Computed values

Al(CH3CH(CH2)CH3)Cl* → Al(CH3CH(CH2)CH3)* + Cl* on Al-terminated NiAl(100) | r2SCAN+rVV10//rev-vdW-DF2 (remark: the same calculation in rev-vdW-DF2 missed its lab check) | forward barrier E_a,fwd, referenced to the adsorbed reactant: 0.16 eV
scission of the Si-N bond of Si(OH)3-NHSiH3 (a Si3N4 model cluster) by HF2⁻ in aqueous solution, 2 further explicit waters, etchant at 1 mol/L, associative path | PBE0-D3(BJ)/SMD//B3LYP-D4 (remark: this method missed its lab check) | free energy of the pre-reaction complex with respect to the isolated reactants at 25 °C: 1.7 kJ/mol | Gibbs free energy change at 25 °C from the separated reactants to transition state 1 (Si-F bond-forming step): 48.4 kJ/mol | free energy of intermediate 1 (adduct) at 25 °C with respect to the separated reactants: 26.9 kJ/mol | Gibbs free energy of TS2 (2 H transfers) relative to the separated reactants at 25 °C: 49.7 kJ/mol | free energy of intermediate 2 (an adduct) with respect to the isolated reactants at 25 °C: 10.1 kJ/mol | ΔG(TS3, Si–N cleavage) vs. separated reactants at 25 °C: 14.6 kJ/mol
zirconium silicate (ZrSiO4) (#141), substitutional strontium impurity at the zirconium site | DD-RSH-CAM (remark: a charge may not be stable) | (0/-) thermodynamic transition level above the valence band edge: 1.84 eV | (0/-) thermodynamic transition level below the conduction band edge: 6.16 eV | (-/2-) thermodynamic transition level above the valence band edge: 1.90 eV | (-/2-) thermodynamic transition level below the conduction band edge: 6.10 eV
reaction Ru(tmm)(CO)3* → Ru(tmm)(CO)2* + CO* on Al-terminated RuAl(100) precovered with 3.1 CH3CH(CH2)CH3 per nm², 1.61 nm² cell, tmm: trimethylenemethane | r2SCAN+rVV10//rev-vdW-DF2 (remark: the same calculation in rev-vdW-DF2 missed its lab check on clean surfaces' barriers) | forward barrier E_a,fwd, referenced to the adsorbed reactant: 0.31 eV | transition-state destabilisation relative to the clean surface, both energies referenced to the gas (positive = less stable): 0.31 eV